Simulation summary

With ωB97M-V//ωB97X-D3(BJ), we obtain for the gas-phase reaction Bi(SH)3⁻ → Bi(SH)2⁻ + SH (remark: not checked against measurements) a fragmentation energy at 0 K of 1.77 eV.